When HCOOH* dissociation to COOH* and H* on the Rh(111) surface with 1.9 preadsorbed EtCp ligands per nm² (1.57 nm² surface supercell) is calculated with harmonic transition-state theory on rev-vdW-DF2 (remark: this method missed its lab check on clean surfaces' barriers; any barrier to entering the layer is left out), the log₁₀ of the reaction probability per gas-surface collision at 300 °C, without blocking by the layer is -2.1.
We ran harmonic transition-state theory on RPBE//rev-vdW-DF2 on HCOOH* dissociation to CHOH* + O* on CO/Ru(101̄5) with 8.9 CO species/nm² (1.35 nm² surface supercell) (remark: the barrier may be too high, as the path starts above the reactants' lowest state; the layer rearranges into a higher form than its reference, and a lower one may exist; the search may have missed a lower arrangement of the layer) and found that its log₁₀ of the reaction probability per gas-surface collision at 300 °C, without blocking by the layer is -23.8.
We ran harmonic transition-state theory on optB88-vdW//rev-vdW-DF2 on the reaction NH3* → NH2* + H* on Mo(110) precovered with 3.6 PF3 per nm² (1.12 nm² cell) (remark: the same calculation in rev-vdW-DF2 missed its lab check on clean surfaces' barriers; any barrier to entering the layer is left out) and found that its log₁₀ of the reaction probability per gas-surface collision at 300 °C, without blocking by the layer is 0.0.
When the reaction Ir(cod)(Cp)* → Ir(cyclo[CCHCHCHCH])(cod)* + H* on Ir(111) precovered with 1.2 (Cp) per nm² (1.61 nm² cell, cod: 1,5-cyclooctadiene) is calculated with harmonic transition-state theory on r²SCAN+rVV10//rev-vdW-DF2 (remark: the same calculation in rev-vdW-DF2 missed its lab check on clean surfaces' barriers; any barrier to entering the layer is left out; may be too fast, as any rise to the separated fragments isn't counted), the log₁₀ of the reaction probability per gas-surface collision at 300 °C, without blocking by the layer is 0.0.